Simulation summary

Si–H cleavage through NH3-assisted water attack on Si(OH)3-H in aqueous solution, 3 additional explicit water molecules, 1 M etchant, associative mechanism / ωB97M-V/C-PCM//B3LYP-D4 (remark: this method missed its lab check) / Gibbs energy of the product complex relative to the separated reactants (25 °C): -56.5 kJ/mol
the aqueous cleavage of the In-P bond of In(OH)2(H2O)-PH2 (a cluster model of InP) by HF, 1 further explicit water, etchant at 1 mol/L, a path on which the metal first binds the new group / DLPNO-CCSD(T)/CBS//B3LYP-D4 plus ωB97M-V/SMD solvation (remark: this method missed its lab check; includes the metal's uptake of water; the metal may hold too few waters) / Gibbs energy of the product complex relative to the separated reactants (25 °C): 7.2 kJ/mol
aqueous In-N scission with the HF/H3O⁺ pair as the etchant (InCl2(H2O)-NHIn(OH)2(H2O) cluster for InN), via initial addition of the incoming ligand to the metal, 1 M etchant as a preformed complex, 3 added explicit waters / LC-ωPBE-D3(BJ)/SMD//B3LYP-D4 (remark: this method missed its lab check; a structure keeps a stray imaginary mode; includes the metal's uptake of water; the metal may hold too few waters; forms with a further bridge, which can be much lower, were left out) / Gibbs energy of the product complex relative to the separated reactants (25 °C): -126.8 kJ/mol
the aqueous cleavage of the Si-N bond of Si(OH)3-NHSiH3 (a cluster model of silicon nitride) by F⁻, 6 further explicit waters, etchant at 1 mol/L, associative path / r2SCAN-D4/SMD//B3LYP-D4 (remark: this method missed its lab check) / Gibbs energy of the product complex relative to the separated reactants (25 °C): -23.2 kJ/mol
H2SO4-promoted Si–N hydrolysis of the silicon nitride model cluster Si(OH)3-N(SiH3)2 in water, reactants plus 3 explicit H2O, preformed etchant complex conc. 1 M, associative mechanism / PBE0-D3(BJ)/SMD//B3LYP-D4 (remark: this method missed its lab check) / Gibbs energy of the product complex relative to the separated reactants (25 °C): -11.1 kJ/mol
the aqueous cleavage of the Si-Ge bond of SiH2(OH)-GeH3 (a cluster model of SiGe) by NH2O⁻, 3 further explicit waters, etchant at 1 mol/L, associative path / PBE0-D3(BJ)/SMD//B3LYP-D4 (remark: this method missed its lab check) / Gibbs energy of the product complex relative to the separated reactants (25 °C): -81.5 kJ/mol
the aqueous oxidation of the Si-Si bond of SiF3-SiH2F (a cluster model of silicon) by H2O2, 3 further explicit waters, etchant at 1 mol/L, multistep oxidation / r2SCAN-D4/SMD//B3LYP-D4 (remark: this method missed its lab check) / Gibbs energy of the product complex relative to the separated reactants (25 °C): -569.5 kJ/mol
aqueous-phase reaction of OH⁻ with Ge(GeH3)(OH)2-GeH3 (Ge cluster model) that breaks the Ge-Ge bond, 4 additional explicit water molecules, 1 M etchant, associative mechanism / r2SCAN-D4/SMD//B3LYP-D4 (remark: this method missed its lab check) / Gibbs energy of the product complex relative to the separated reactants (25 °C): -4.2 kJ/mol